[PBEsol] HfZrGe2O8 (space group I-4): formation energy per atom = -2.66 eV/atom
[PBEsol] monoclinic MgNaHI2 (space group P2/m): formation energy per atom = -0.89 eV/atom
[PBEsol] orthorhombic-I hafnium oxide (space group Pbca): formation energy per atom = -3.62 eV/atom; vs experiment: HfO2 (phase not stated): formation enthalpy -271 kcal/mol (298 K)
[MACE-MPA-0 (machine-learned potential)] tetragonal PbMgCa2Ge2 (space group P-4m2): formation energy per atom = -0.25 eV/atom
[revTPSS] rutile TaO2 (space group P42/mnm) (remark: doubtful: it includes the strain energy of another functional's geometry): formation energy per atom = -2.51 eV/atom
[rev-vdW-DF2] monoclinic Ga4ScYN6 (space group Cm) (remark: doubtful: it includes the strain energy of another functional's geometry): formation energy per atom = -0.91 eV/atom
[PBE] Be9V6Mn6Cu8 (space group Fm-3m): formation energy per atom = 0.13 eV/atom
[SCAN] K3NaCuCl6 (space group R-3m) (remark: doubtful: it includes the strain energy of another functional's geometry): formation energy per atom = -1.75 eV/atom
[r2SCAN] rhombohedral AlZr3Hf3Ge (space group R-3): formation energy per atom = -0.27 eV/atom
[PBEsol] orthorhombic PbHgPt10Si2 (space group Pmmm): formation energy per atom = -0.35 eV/atom
[MACE-MPA-0 (machine-learned potential)] InGaSc2N4 (space group P3m1), P3m1 order with 10% unlike pairs: formation energy per atom = -0.94 eV/atom
[PET-OMAD-S (machine-learned potential)] Sc2GaN3 (space group C2/m): formation energy per atom = -1.43 eV/atom